Ti2NbPd intermetallic (space group P4/mmm) was studied in PBEsol, where its Debye temperature from elastic constants equals 354.2 K.
RhCu5 intermetallic (space group Cmmm) was studied in PBEsol, where its Debye temperature from elastic constants equals 353.0 K.
Within HSE06, Y2SiGeO7 (space group P43) is found to have a Debye temperature from elastic constants of 536.9 K.
Within r2SCAN, Pt2Ni3Si2 (platinum nickel silicide) (space group C2/m) is found to have a Debye temperature from elastic constants of 346.6 K.
Within PBEsol, Tl2HgSe2 (space group Pbam) is found to have a Debye temperature from elastic constants of 95.85 K.
Ta2Ir5RuSi4 (space group I4/mmm) was studied in r2SCAN, where its Debye temperature from elastic constants equals 414.1 K.
Within MACE-MPA-0 (machine-learned potential), Sc3Au2Al3Zn intermetallic (space group Cm) is found to have a Debye temperature from elastic constants of 338.9 K.
Ca2ScCu9 intermetallic (space group C2/m) was studied in PBEsol, where its Debye temperature from elastic constants equals 340.0 K.